L12 Fe3Pt (space group Pm-3m, No. 221); r²SCAN; total magnetic moment per atom: 2.27 μB/atom; vs experimental value: saturation moment per atom 2.24 μB (Cu3Au type, 0 K, ordered state)
La2Co3 (space group Cmce), (110) surface, 6.4 Å film; GGA-PBEsol; total magnetic moment per atom: 0.34 μB/atom
Ni2MnIn (space group Fm-3m), (110) surface, 4.3 Å film; LDA; total magnetic moment per atom: 1.05 μB/atom
Ni (nickel), (001) face, t_film = 3.5 Å; GGA-PBEsol; total magnetic moment per atom: 0.68 μB/atom